At the ωB97X-D3(BJ) level, the gas-phase oxidative addition Rh(EtCp) + CH3OH → RhH(CH3O)(EtCp) shows a Hirshfeld charge of Rh in the first reactant of 0.23 e, a reacting O-H bond distance in reactant 2 of 0.96 Å, a Mayer bond order of the second reactant's reacting oxygen–hydrogen bond of 0.98 and a Hirshfeld charge at the O center of the second reactant of -0.26 e.